[PBEsol] a single Ni adatom on Ti(0001) under 3% of biaxial tension: minimum adatom–Ti distance at the TS of the lowest-barrier hop = 2.32 Å, transition-state height above the clean surface's topmost atom, for the lowest-barrier hop = 1.63 Å, abs(ms) of the adatom from Hirshfeld partitioning, saddle point of the lowest-barrier hop = 0.00 Bohr magnetons